DFT results

amorphous gallium zinc oxide with an atomic Ga:Zn ratio of 1:2, O atom (bonded to 3 Ga at 1.84 to 1.92 Å), defect-free, quenched sample 7 by HSE06 on r2SCAN geometries (remark: such values missed their lab check; a learned potential made the glass) => NQCC C_Q for ¹⁷O 5.94 MHz
corundum (Al2O3), Pt atom occupying an Al lattice site (Pt_Al), net spin 1 μB at charge 0 and 2 μB at charge -1 by r2SCAN meta-GGA (remark: from an extrapolated curve; such barriers missed their lab check, and real ones can be far lower) => classical barrier to hole trapping by the defect in charge state -1, from configuration-coordinate curves 1.25 eV
4H-SiC (P63mc, No. 186), C–Si defect pair (C_Si–Si_C), 4H polytype, charge +1, Cs symmetry, local vibrational mode: the 2nd highest of 5, mostly of atoms other than the defect's C and Si, in a phonon gap by r2SCAN meta-GGA (remark: less sure, as it changed much in a smaller cell) => squared amplitude of the mode's normalized mass-weighted eigenvector on one C atom 1.65 Å from the defect's C 0.43, squared amplitude of the mode's normalized mass-weighted eigenvector on one C atom 1.66 Å from the defect's C 0.07, squared amplitude of the mode's normalized mass-weighted eigenvector on one C atom 1.67 Å from the defect's C 0.07, fraction of the mode's kinetic energy localized on the defect's C atom 0.06
clean RuAl(110), ordered monolayer of the carboxylic acid C12H22O2 (R-COOH → RCOO* + ½ H2, R = undec-10-enyl), 3.19 molecules per nm², 2 per cell by rev-vdW-DF2 (remark: this kind of calculation missed its lab check; r2SCAN+rVV10's magnetism here may be an artefact; such changes were mostly too negative) => coating-induced work function change -0.81 eV
silyl-transfer reaction HfF4 + SiHCl3 → Hf(SiCl3)F3 + HF in the gas phase by PW6B95-D3(BJ)//ωB97X-D3(BJ) (remark: not checked against measurements; an atom bridges the metal and another atom in the product) => 298 K reaction enthalpy 208.2 kJ mol⁻¹
the aqueous cleavage of the Ge-O bond of Ge(OGeH3)2(OH)-OGeH3 (a cluster model of GeO2) by HCl, 3 further explicit waters, etchant at 1 mol/L, its parts already together, associative path by ωB97M-V/SMD//B3LYP-D4 (remark: this method missed its lab check) => overall free-energy barrier ΔG‡ (25 °C, largest climb from the reactants or any earlier minimum) 23.2 kJ mol⁻¹, base-10 logarithm of the per-bond Eyring rate in s⁻¹ at 25 °C and a pre-associated etchant concentration of 1 mol L⁻¹ 8.7
AlN (P63mc, No. 186), substitutional Mg on the Al site at a perfect basal ⟨a⟩ screw dislocation, Burgers vector 1/3⟨11-20⟩, line along ⟨11-20⟩, core structure: shuffle set, in the middle of a six-membered ring, one defect per 12.4 Å of line by HSE06 on r2SCAN geometries (remark: the same calculation in r2SCAN missed its lab check in Si) => defect–dislocation interaction energy, attraction counted as positive, Fermi energy 0.27 eV above the valence band edge 1.80 eV, defect–dislocation interaction energy, attraction counted as positive, Fermi energy 5.28 eV above the valence band edge 0.91 eV
clean (100) face of germanium with p(2×2)-ordered buckled dimers, band of the antisymmetric C-H stretch of CH3 bonded to N (the higher in wavenumber of 2 such; 11 modes per cell) at the reacting site after the step Hf(NMe2)4 → Hf(NMe2)3* + NMe2*, 1.3 nm² cell by DFT (PBEsol) (remark: not checked against measurements; another conformer than in r2SCAN+rVV10; the product may have lower forms; rough, from few k-points) => per-cell infrared absorption intensity summed over x and y in the surface plane 290 km/mol